LiAc3B2O8 (P-3m1); r2SCAN meta-GGA; computed Eg^dir: 5.20 eV; computed Eg (with SOC): 4.93 eV
Cr1 Li4 O12 W3 (P1); r2SCAN+U shifted to the HSE06 gap; computed absorption onset relative to the band gap: 0.34 eV; lowest photon energy with direct absorption coefficient α_dir ≥ 10 μm⁻¹: 1.83 eV; α_direct at λ = 589 nm: 9.3 per μm; ideal solar cell efficiency for a 0.5 μm thick absorber with direct absorption only: 23.0 %